Calculated properties

| formula | symmetry | method | shear modulus [GPa] | Young's modulus [GPa] |
|---|---|---|---|---|
| La2 Pb1 Te4 | C2/m, no. 12 | r2SCAN+rVV10 | 13 | 35 |
| S6 Sc5 | C2/m, no. 12 | r2SCAN meta-GGA | 60 | 146 |